Computed values

We ran HSE06 hybrid DFT on a sheet of InScTe3 (Cmc21) (2L) and found that its calculated smallest valence-to-conduction band gap at the same k-point is 1.390 eV and its direction-averaged hole mass mh (harmonic mean) is 0.233 m₀.
We ran DFT-LDA on a neutral Te vacancy (3-fold site) in Al2Te3 (I41md) (40-atom cell, Te-rich) and found that its energy of formation is 2.37 eV.
When Cu2PdSc8 (C2/m) is calculated with HSE06 hybrid DFT (remark: doubtful: it includes the strain energy of another functional's geometry), the ΔEf is -0.31 eV atom⁻¹.
We ran r²SCAN+D3(BJ) on a neutral Li_i center in CuSrTeO6 (P312) (supercell of 27 atoms) and found that its density of states within about 0.4 eV of the Fermi energy is 0.196 states/eV per atom, its DOS spin polarization near EF is 96.80 %, its total spin moment per cell is 4 μ_B and its maximum site-projected spin moment is 0.691 μ_B.
We ran DFT-LDA on a Pb_Cu center in SnCuScS3 (P21/m) (site fraction 1/6) (remark: doubtful: it includes the strain energy of another functional's geometry) and found that its substitutional energy is 2.27 eV.
When a sheet of ZrV2SnSe8 (C2) (2 layers) is calculated with DFT-LDA, the density of states within about 0.2 eV of the Fermi energy is 0.502 states/eV per atom, the DOS spin polarization near EF is 37.79 % and the maximum site-projected spin moment is 0.851 μ_B.
We ran DFT (PBEsol) on Bi2InTi5 (I4/mcm) and found that its c33 is 192.7 GPa, its c44 is 38.87 GPa, its ν_VRH is 0.295, its polycrystalline P-wave velocity is 4.679 km s⁻¹, its polycrystalline transverse sound velocity is 2.523 km s⁻¹ and its ΘD (elastic) is 314.4 K.
We ran PBEsol+SOC on a (100)-oriented surface of NiMoSrP2 (I-4m2) (3.9 Å thick film) and found that its work function is 4.14 eV.
We ran DFT-LDA on a neutral V_O center (site 4 of 6) in Zn4CdMgO6 (Pm) (supercell of 24 atoms) and found that its calculated maximum gap around the Fermi energy is 1.197 eV and its calculated electronic gap between occupied and empty levels is 1.197 eV.
We ran PET-OMat-S (machine-learned potential) on Ni2ZrSi2 (P4/nmm) and found that its bulk modulus is 167 GPa.
We ran HSE06 hybrid DFT on a (110)-oriented surface of rock-salt barium polonide (10.0 Å thick film) and found that its ionisation energy is 4.35 eV.
We ran HISS on Ru2MnTa3 (P4/mmm) and found that its density of states within about 0.4 eV of the Fermi energy is 0.516 states/eV per atom.